crystal & space group & case & theory & remark & isotropic hyperfine coupling constant of ¹⁷⁷Hf [MHz] & ¹⁷⁷Hf anisotropic hyperfine parameter b (A∥ = a + 2b) [MHz] \\
\hline
HfO$_{2}$ & Pca2$_{1}$ & nearest-neighbor $\mathrm{O_{i}}$–$\mathrm{Si_{Hf}}$ pair, charge -1, spin 1/2, about C1 symmetry, nucleus: Hf with 8 O at 2.08 to 2.36 Å, 2.13 Å from the atom with the most spin & PBEsol on HSE06 geometries & this charge is never the stable one; the electron may be partly the host's own; the isotropic part lacks core polarization & -15.3 & -0.50 \\